First-principles data

* ZnAlSbTe in R3m: TASK calculated excess of the least direct gap over the band gap in TASK 0.00 eV
* HgBaS2 in Pmc2_1: TASK calculated excess of the least direct gap over the band gap in TASK 0.05 eV
* Be2ZnSe3 in Imm2: TASK calculated excess of the least direct gap over the band gap in TASK 0.17 eV
* MgS in F-43m: TASK calculated excess of the least direct gap over the band gap in TASK 0.45 eV
* I-WCu2S4: TASK calculated excess of the least direct gap over the band gap in TASK 0.23 eV
* rock-salt BaO in Fm-3m: TASK calculated excess of the least direct gap over the band gap in TASK 0.00 eV
* ordered CdSe0.5S0.5 in P3m1: TASK calculated excess of the least direct gap over the band gap in TASK 0.00 eV
* Ta3Ti5Ba3NaO21 in Cmc2_1: TASK calculated excess of the least direct gap over the band gap in TASK 0.00 eV
* Mg2TeSe in R3m: TASK calculated excess of the least direct gap over the band gap in TASK 0.00 eV
* SnZn3K2P4 in C222: TASK calculated excess of the least direct gap over the band gap in TASK 0.00 eV
* Lu4Ba3O9 in R3: TASK calculated excess of the least direct gap over the band gap in TASK 0.08 eV
* calcite-type InBO3 in R-3c: TASK calculated excess of the least direct gap over the band gap in TASK 0.51 eV
* Cd2Si2As3P in C2: TASK calculated excess of the least direct gap over the band gap in TASK 0.00 eV
* BaSb2O6 in P-31m: TASK calculated excess of the least direct gap over the band gap in TASK 0.13 eV
* SnHgAg2Te4 in I-42m: TASK calculated excess of the least direct gap over the band gap in TASK 0.00 eV
* Cd2Ge2AsP3 in C2: TASK calculated excess of the least direct gap over the band gap in TASK 0.00 eV
* N2S3O in Cc: TASK calculated excess of the least direct gap over the band gap in TASK 0.10 eV
* Be2Ge2Sb3P in C2: TASK calculated excess of the least direct gap over the band gap in TASK 0.41 eV
* Ta4TiRa3O15 in Pc: TASK calculated excess of the least direct gap over the band gap in TASK 0.32 eV
* Li2CaSiO4 in I-42m: TASK calculated excess of the least direct gap over the band gap in TASK 0.08 eV
* In3PS3 in Pmn2_1: TASK calculated excess of the least direct gap over the band gap in TASK 0.00 eV
* hexagonal GaInO3 in P6_3/mmc: TASK calculated excess of the least direct gap over the band gap in TASK 0.22 eV
* Au3Cs3As2 in R-3m: TASK calculated excess of the least direct gap over the band gap in TASK 0.21 eV
* AlZnAsS in R3m: TASK calculated excess of the least direct gap over the band gap in TASK 0.00 eV
* spinel In2ZnO4: TASK calculated excess of the least direct gap over the band gap in TASK 0.03 eV
* Zn2SrAs2 in P-3m1: TASK calculated excess of the least direct gap over the band gap in TASK 0.00 eV
* orthorhombic HfCaO3 in Pnma: TASK calculated excess of the least direct gap over the band gap in TASK 0.00 eV
* GeSiS3 in P2_1/c: TASK calculated excess of the least direct gap over the band gap in TASK 0.00 eV
* Cd2HgMgSe4 in I-42m: TASK calculated excess of the least direct gap over the band gap in TASK 0.00 eV
* Ni3Hf3Sb4 in I-43d: TASK calculated excess of the least direct gap over the band gap in TASK 0.17 eV
* In3CuP2Se2 in P-4m2: TASK calculated excess of the least direct gap over the band gap in TASK 0.00 eV
* In2BaO4 in P2_1/c: TASK calculated excess of the least direct gap over the band gap in TASK 0.00 eV